Crystal & Space group & Case & Theory & Remark & Ballistic conductance [G₀] & Ballistic conductance per cross-sectional area [×10¹⁵ S/m²] & Ratio to the bulk's ballistic conductance per area & Ratio to the bulk's conductivity (at the same constant relaxation time) & Share of the ballistic conductance in the majority spin channel [%] \\
\hline
ruthenium silicide Ru₂Si & #62 & free-standing 0.58 nm diameter [001] nanowire, longitudinal transport at 300 K, one 15-atom Ru₁₀Si₅ unit per period & PBEsol on rescaled r2SCAN geometries & not checked against measurements; partly reconstructed from the ideal cut; functionals differ widely on its moments & 1.11 & 0.327 & 0.599 & 0.222 & 48 \\